Crystal, Symmetry, Case, Method, Remark, Result
BAs, F-43m, "in shear on (001) along [110], other stresses relaxed", r2SCAN meta-GGA, this method missed its lab check, ideal shear strength (ISS) taken as the first peak in true stress 29.2 GPa; τ_ideal/G 0.187
the gas-phase abstraction AlH(CH3)2 + Br → Al(CH3)2 + HBr, -, -, r2SCAN-D4//ωB97X-D3(BJ), -, heat of reaction ΔH at 298 K -24.1 kJ/mol
"hydroxylated monoclinic ZrO2(-111), with 4.5 bridging OH per nm²", -, "Al atom (bonded to 2 C and Cl, and to 2 O of the surface) of intact adsorbed AlMe2Cl, coverage 0.75 per nm²", r2SCAN+rVV10, "partly dissociated, with a bond stretched by over 18%; a bond of the surface opens", d_min(Al–C) 1.97 Å; longest Al–C bond length 1.99 Å; Al–Cl bond length 2.61 Å; shortest Al–O_surf bond distance 1.86 Å; largest Al(adsorbate)–O(surface) bond distance 1.90 Å; vertical distance above the highest heavy atom of the adsorbate-free surface 0.9 Å
a-HfO2 with 6.7 OH/nm², -, "reaction O-H* + TaCl5 → O-TaCl4* + HCl (first ligand exchange), 1.19 nm² cell", ωB97M-V//r2SCAN+rVV10, not checked against measurements; one patch of a glass that a learned potential made, "E_rxn (separated products vs. separated reactants) -2.28 eV; best-site reaction energy including product desorption, from separated reactants to separated products (best of the sites found) -2.40 eV; energy change from separated reactants to products still adsorbed on the surface -2.88 eV; desorption energy of the gaseous product 0.59 eV"
ordered Hf0.5Zr0.5O2, Pc, "(Al_Hf–W_Hf) defect complex, polar orthorhombic phase, Hf and Zr in alternate (001) planes, charge -2, spin 3/2, about C1 symmetry, nucleus: O with 2 Zr at 2.01 to 2.14 Å and 1 W at 2.07 Å, 2.07 Å from the atom with the most spin", PBEsol on HSE06 geometries, -, isotropic ¹⁷O hyperfine constant A_iso -2.01 MHz; ¹⁷O anisotropic HFCC A_aniso (A∥ = A_iso + 2A_aniso) 1.81 MHz; net spin within the atom's Voronoi cell 0.112 electrons
Ta at the Σ = 9 (114)[1-10] symmetric tilt grain boundary in bcc W, -, "substituting for W, 4.69 solute atoms per nm²", r2SCAN + Landauer transport, this method missed its lab check on pure metals' clean boundaries; may not be converged, solute contribution to the specific grain boundary resistance -0.11 fΩ m²; AR 1.21 fΩ m²; mean electron reflectivity 51.3 %; Landauer conductance per unit cross-sectional area 0.4230 ×10¹⁵ S/m²
Ru(chd)(CO)3* → Ru(cyclo[CH2CHCHCHCHCH])(CO)3* + H* step on Ru(10-15) with 5.9 CO per 100 Å² preadsorbed, -, "1.69 nm² cell, chd: 1,3-cyclohexadiene", r2SCAN+rVV10//rev-vdW-DF2, "this method puts whole depositions too far uphill; an adsorbate's ring lies on the surface, and has nearly left its metal; an adsorbed state may be short-lived", "reaction energy relative to isolated adsorbed species, without coadsorbate interactions -1.16 eV"
rutile (TiO2), -, "V_Ti defect, net spin 2 μB at charge 0 and 1 μB at charge -1", DD-r2SCAN, one charge is never the lowest (negative U); one vibration describes it poorly; depends on the cell's size; such values missed their lab check, "effective phonon frequency ħΩ for charge state 0 in the 0/-1 configuration coordinate diagram 19 meV; Huang–Rhys factor in charge state -1, starting from the geometry of charge state 0 53; effective phonon frequency ħΩ for charge state -1 in the 0/-1 configuration coordinate diagram 27 meV"
amorphous Ga2O3, -, "O atom (bonded to 3 Ga at 1.84 to 1.93 Å), defect-free, quenched sample 6", r2SCAN meta-GGA, such values missed their lab check; a learned potential made the glass, electric quadrupole coupling constant C_Q of the O-17 nucleus 5.36 MHz; quadrupolar asymmetry 0.39
V(C2H5O7P2)(OH)(H2O)3⁻ (aq), -, "octahedral, triplet, ligand bound by 2 phosphoryl O, protonated at alcohol O and phosphoryl O; ligand, in any protonation state: 1-hydroxyethane-1,1-diphosphonate", ωB97M-V/SMD//B3LYP-D4 with no outer waters, -, "V charge in Knizia's intrinsic atomic orbital scheme 1.43 e; total IAO partial charge on 1-hydroxyethane-1,1-diphosphonate -2.21 e; IAO charge per coordinated H2O (avg.) 0.10 e; hydroxo ligand charge q(OH) from IAO population analysis -0.50 e; highest IAO charge on any H atom 0.438 e; unpaired spin population on the V atom 1.98"
pristine Si0.5Ge0.5(100) with buckled dimers in a p(2×2) arrangement, -, "surface Si atom (bonded to Si and 2 Ge, and to P of the adsorbate; 0.7 Å below the adsorbate-free surface's top heavy atom) beside intact adsorbed PH3, coverage 0.82 per nm²", PBEsol ΔSCF on r2SCAN+rVV10 geometries, "its lab check passed, but had no case like this; one random arrangement of the alloy", "Si 2p3/2 core-level binding energy (CLBE, from the surface's pre-adsorption vacuum level, aligned to one measured peak) 104.71 eV; Si 2p3/2 CLS relative to the substrate component 0.42 eV"
"one Co ad-atom on Co(0001), θ_O = 1/4", -, -, r2SCAN+rVV10, this method missed its lab check on metal adatoms; the added element's arrangement is assumed, "adatom adsorption energy E_ads (gas-phase atom as zero, negative if bound) -4.119 eV"
amorphous indium gallium zinc oxide with an atomic ratio of In:Ga:Zn = 1:4:1, -, "O atom (bonded to 3 Ga; 2.29 Å from the defect) at an O vacancy (charge 0; the missing O was bonded to 1 In and 3 Ga; nearest metals Ga at 1.5 Å, Ga at 2.0 Å, Ga at 2.4 Å, In at 2.5 Å and Ga at 3.2 Å)", HSE06 on r2SCAN geometries, such values missed their lab check; a learned potential made the glass, electric quadrupole coupling constant C_Q of the O-17 nucleus 4.59 MHz
TaN, P-6m2, Mn migration by the interstitial mechanism, PBEsol on r2SCAN geometries, not checked against measurements, "in-plane migration barrier, (001) plane 3.70 eV; Em (3D), upper bound 3.70 eV; dissolution energy of Mn at the rate-limiting saddle point (reference: bulk manganese) 11.25 eV"
4-atom Ru cluster on CH3-covered Si(111) with full coverage of one CH3 on each top-layer Si atom, -, unreacted with the surface, r2SCAN+rVV10, "this method missed its lab check; may include a change of the surface itself; an atom lies within the surface; the lowest form lies wholly beneath the top layer; the two forms lie at unlike depths, so it's no preference of shape; the flat form isn't level", energy change on going from the flat-lying to the heaped or upright form 11.90 eV
gas-phase ligand exchange SnCl2 + Si(CH3)3(N(CH3)2) → Sn(N(CH3)2)Cl + SiCl(CH3)3, -, -, r2SCAN-D4//ωB97X-D3(BJ), not checked against measurements, heat of reaction ΔH at 298 K 9.9 kJ/mol